DFT results

[WC] CuLaPd [P6̄2m, #189]: calculated electronic band gap = 0.00 eV
[LC-ωPBE] K₂InBiI₆ [R3, #146]: calculated electronic band gap = 6.93 eV